Computed values

Nb1 Zr1 (space group P4/nmm) by r2SCAN → net magnetic moment 0.00 μB/atom